Simulation summary

a single Cu adatom on Cu(100) with Ru in a quarter of its top layer | transition-state theory on PBEsol (remark: not checked against measurements; the added element's arrangement is assumed; the prefactor is assumed, and may be tenfold off) | surface exchange rate per path for the adatom at 25 °C 0.067 s⁻¹ | surface exchange rate per path for the adatom at 100 °C 38 s⁻¹ | surface exchange rate per path for the adatom at 250 °C 53000 s⁻¹ | surface exchange rate per path for the adatom at 400 °C 2.9e+06 s⁻¹